First-principles data

AgCu2Sn (No. 38) by HSE06 -> ΔEf 0.02 eV per atom
FeB2 (Pmmn) by RPA@r²SCAN (remark: doubtful: it includes the strain energy of another functional's geometry) -> ΔEf -0.15 eV per atom
AgMgSn (No. 107) by r2SCAN -> ΔEf -0.03 eV per atom
CsRbTeF4Br2 (No. 119) by SevenNet-0 (machine-learned potential) -> ΔEf -2.02 eV per atom
In2Al4P5Sb (No. 156) by r2SCAN -> ΔEf -0.50 eV per atom
AuAlTe2 (No. 166) by MS-PBEl -> ΔEf -0.25 eV per atom
TiNiCuSi2 (I-4m2) by SevenNet-0 (machine-learned potential) -> ΔEf -0.52 eV per atom
Nb6Cd3Ag (No. 38) by LDA (remark: doubtful: it includes the strain energy of another functional's geometry) -> ΔEf 0.10 eV per atom